HSE06+SOC gives p-type conduction in MgAs₂O₆ (#162) a maximum power factor per unit relaxation time (PF/τ) at room temperature of 28 ×10¹⁰ W/(m K² s), a maximum power factor per unit relaxation time (PF/τ) at 600 K of 40 ×10¹⁰ W/(m K² s) and a maximum power factor per unit relaxation time (PF/τ) at 900 K of 46 ×10¹⁰ W/(m K² s).
hybrid DFT (HSE06) gives holes in HoAgTe2 (P-421m) a maximum power factor per unit relaxation time (PF/τ) at room temperature of 7.5 ×10¹⁰ W/(m K² s), a maximum power factor per unit relaxation time (PF/τ) at 600 K of 29 ×10¹⁰ W/(m K² s) and a maximum power factor per unit relaxation time (PF/τ) at 900 K of 60 ×10¹⁰ W/(m K² s).
HSE06+SOC predicts that electrons in the conduction band of Ag₂HgSiSe₃S (#8) has a highest power factor normalised by the relaxation time at room temperature with a Seebeck coefficient of magnitude no less than 100 microvolts per K of 1.8 ×10¹⁰ W/(m K² s), a highest power factor normalised by the relaxation time at 600 K with a Seebeck coefficient of magnitude no less than 100 microvolts per K of 5.0 ×10¹⁰ W/(m K² s) and a highest power factor normalised by the relaxation time at 900 K with a Seebeck coefficient of magnitude no less than 100 microvolts per K of 21 ×10¹⁰ W/(m K² s).
HSE06+SOC gives p-type conduction in KAg₂PS₄ (#121) a maximum power factor per unit relaxation time (PF/τ) at room temperature of 9.9 ×10¹⁰ W/(m K² s), a maximum power factor per unit relaxation time (PF/τ) at 600 K of 26 ×10¹⁰ W/(m K² s) and a maximum power factor per unit relaxation time (PF/τ) at 900 K of 40 ×10¹⁰ W/(m K² s).